Simulation summary

According to DFT-HSE06, a Nb substitutional in diamond-cubic Ge (remark: an unsure finite-size correction; spin-orbit coupling matters here, and is left out; less sure for a partly filled d or f shell; a charge may not be stable; this method missed its lab check) has a transition level above valence band (0/-1) of 0.45 eV, a transition level below conduction band (0/-1) of 0.31 eV, a transition level above valence band (-1/-2) of 0.58 eV and a transition level below conduction band (-1/-2) of 0.18 eV.
At the rev-vdW-DF2 level, adsorbed Hf atom (Hf_ad) on free-standing monolayer 1T-PtSe₂ (remark: the same atoms are lower as another defect; such values missed their lab check) shows a transition level above valence band (+1/0) of 0.06 eV, a transition level below conduction band (+1/0) of 1.24 eV and a transition level relative to the vacuum level (+1/0) of -5.80 eV.
According to DD-r²SCAN, Hf-site Si in monoclinic HfO₂ (spin magnetic moments of 1 and 0 μB in charge states -1 and -2, respectively) has a transition level above valence band (-1/-2) of 5.67 eV and a transition level below conduction band (-1/-2) of 0.91 eV.
At the r²SCAN+rVV10 level, a single O atom adsorbed on a free-standing β-arsenene monolayer (remark: an unsure charge correction; such values missed their lab check) shows a transition level above valence band (0/-2) of 2.56 eV, a transition level below conduction band (0/-2) of -0.64 eV and a transition level relative to the vacuum level (0/-2) of -3.11 eV.
At the DFT-r2SCAN level, the Ga vacancy complexed with Ga-site B in alpha-GaN (spin magnetic moments of 2 and 3 μB in charge states +1 and 0, respectively) (remark: the same atoms are lower as another defect; may be a broken-symmetry spin state; the spin is unsure; this method missed its lab check) shows a transition level above valence band (+1/0) of 0.11 eV and a transition level below conduction band (+1/0) of 2.25 eV.
At the r²SCAN+rVV10 + SOC level, F on S's site in free-standing monolayer 1T-PtS2 (remark: such values missed their lab check) shows a transition level above valence band (+1/0) of 0.81 eV, a transition level below conduction band (+1/0) of 1.21 eV, a transition level relative to the vacuum level (+1/0) of -5.79 eV, a transition level above valence band (0/-1) of 1.92 eV, a transition level below conduction band (0/-1) of 0.10 eV and a transition level relative to the vacuum level (0/-1) of -4.68 eV.
According to rev-vdW-DF2, adsorbed Au atom (Au_ad) on free-standing monolayer 1T-SnSe₂ (remark: such values missed their lab check) has a transition level above valence band (+1/0) of 0.39 eV, a transition level below conduction band (+1/0) of 0.33 eV and a transition level relative to the vacuum level (+1/0) of -5.79 eV.
According to DFT-HSE06, Y-site Ta in rhombohedral YOF (remark: spin-orbit coupling matters here, and is left out; less sure for a partly filled d or f shell; the host's gap may be too narrow) has a transition level above valence band (+2/+1) of 4.60 eV, a transition level below conduction band (+2/+1) of 2.03 eV, a transition level above valence band (+1/0) of 5.10 eV and a transition level below conduction band (+1/0) of 1.53 eV.
According to DD-RSH-CAM, Ce-site Al in fluorite CeO₂ (remark: r2SCAN misplaces the host's 4f levels; this method missed its lab check) has a transition level above valence band (+3/+2) of 1.27 eV, a transition level below conduction band (+3/+2) of 3.87 eV, a transition level above valence band (+2/+1) of 1.82 eV, a transition level below conduction band (+2/+1) of 3.31 eV, a transition level above valence band (+1/-1) of 2.05 eV and a transition level below conduction band (+1/-1) of 3.09 eV.
According to DFT-HSE06, Mo substituting for Zr in free-standing monolayer 1T-ZrS₂ (remark: the defect holds the carrier little better than the perfect sheet does; a charge is only barely stable; such values missed their lab check) has a transition level above valence band (+2/+1) of 0.08 eV, a transition level below conduction band (+2/+1) of 1.97 eV and a transition level relative to the vacuum level (+2/+1) of -7.03 eV.
At the r²SCAN with HSE06 band edges level, Al-site Cu in α-AlF₃ (#167) (remark: less sure for a partly filled d or f shell; the host's gap may be too narrow; this method missed its lab check) shows a transition level above valence band (0/-1) of 4.57 eV and a transition level below conduction band (0/-1) of 5.95 eV.
At the DFT-r2SCAN level, Tl dissolved interstitially in amorphous silicon nitride SiN:H with 20% H (averaged over the lowest-energy site in each cell) (remark: not checked against measurements; the glass is a bond-switching model; the guest binds to a flaw of the glass in some cells) shows a transition level above valence band (+3/+1) of 0.40 eV and a transition level above valence band (+1/0) of 2.87 eV.